Calculated properties

Ba2PdCuSb2 [P-6m2] was studied in HSE06, where its bulk modulus equals 50 GPa.
Within optPBE-vdW, Pd2InAl2 [C2/m] is found to have a volume of 18.1 Å³/atom.
Within r2SCAN, Mo3PdSe8 [R-3] is found to have a formation energy of -0.34 eV/atom.
Na3Br2Cl [Cmcm] was studied in SevenNet-l3i5 (machine-learned potential), where its volume equals 26.3 Å³/atom.
Within r2SCAN, CaO3 [Aea2] (ε_biax = +0.5% in the (001) plane) is found to have a volume of 12.1 Å³/atom.
Within r2SCAN, Sc2InGaN4 [R3m] is found to have a formation energy of -1.09 eV/atom.
Within AM05, GeSi7C2 [R3m] (-1% biaxial strain in the (0001) plane) is found to have a calculated band gap of 0.00 eV.
Within PET-OMat-S (machine-learned potential), Fe6SbSi [P4/mmm] is found to have a volume of 12.1 Å³/atom.